| crystal | space group | case | method | remark | log₁₀(N$_{vac}$/N$_{host}$) for a trapped N fraction of 0.5 at T = 100 °C | log₁₀(N$_{vac}$/N$_{host}$) for a trapped N fraction of 0.5 at T = 400 °C | log₁₀(N$_{vac}$/N$_{host}$) for a trapped N fraction of 0.5 at T = 800 °C |
|---|---|---|---|---|---|---|---|
| dimolybdenum carbide | Pbcn | one N atom captured by the Mo monovacancy | PBEsol on rescaled r2SCAN geometries | not checked against measurements; the lowest interstitial has a host atom off its site, which may take a high barrier to reach; in the undisturbed crystal it would dissolve less, bind to vacancies more strongly and perhaps move faster | -13.8 | -7.7 | -4.8 |
| molybdenum phosphide | P$\bar{6}$m2 | one N atom captured by the P monovacancy | r2SCAN+rVV10 on rescaled r2SCAN geometries | not checked against measurements | -51.6 | -29.0 | -18.6 |